Calculated properties

Experiment gives MgSiO3 (R-3) a formation enthalpy of -1486.6 kJ/mol (ilmenite, 298.15 K). When akimotoite (MgSiO₃) (space group No. 148) is calculated with vdW-DF2, the formation enthalpy is -2.9 eV/atom.
When BaAg₂S₂ (space group No. 164) is calculated with r2SCAN meta-GGA, the formation enthalpy is -1.1 eV/atom.
We ran SevenNet-0 (machine-learned potential) on Ba₂CaTa₂O₈ (space group No. 166) and found that its formation enthalpy is -2.9 eV/atom.
We ran AM05 on V₆Pd₂CuAu (space group No. 38) (remark: doubtful: it includes the strain energy of another functional's geometry) and found that its formation enthalpy is -0.1 eV/atom.
When LiCu₃ (space group No. 221) is calculated with DFT (PBEsol), the formation enthalpy is 0.0 eV/atom.
When ScCu₂Ga (space group No. 123) is calculated with r2SCAN meta-GGA, the formation enthalpy is -0.2 eV/atom.
When H₂InBr₅ (space group No. 1) is calculated with r²SCAN+rVV10 (remark: doubtful: it includes the strain energy of another functional's geometry), the formation enthalpy is -0.8 eV/atom.
When Ba3Ga2O6 (space group I4/mmm) is calculated with HSE06 hybrid DFT (remark: doubtful: it includes the strain energy of another functional's geometry), the formation enthalpy is -2.4 eV/atom.
When K₂MgTe₂ (space group No. 72) is calculated with PBEsol+D3(BJ) (remark: doubtful: it includes the strain energy of another functional's geometry), the formation enthalpy is -1.0 eV/atom.
We ran optB86b-vdW on Mn₂FeAl₃ (space group No. 123) (remark: doubtful: it includes the strain energy of another functional's geometry) and found that its formation enthalpy is -0.3 eV/atom.
We ran DFT (PBEsol) on VSiC2 (space group Pmn21) and found that its formation enthalpy is 0.1 eV/atom.
When ZnIn4P4Se (space group R3m) is calculated with rMS-RPBEl (remark: doubtful: it includes the strain energy of another functional's geometry), the formation enthalpy is -0.3 eV/atom.
We ran TPSS on HfTi₄VN₆ (space group No. 156) (remark: doubtful: it includes the strain energy of another functional's geometry) and found that its formation enthalpy is -1.7 eV/atom.
We ran r2SCAN meta-GGA on ZrTa2W3 (space group P4/mmm) and found that its formation enthalpy is 0.0 eV/atom.
We ran r2SCAN meta-GGA on BaAgSeF (space group No. 129) and found that its formation enthalpy is -2.3 eV/atom.
When Ca₂S₃O₃ (space group No. 5) is calculated with r2SCAN meta-GGA, the formation enthalpy is -1.5 eV/atom.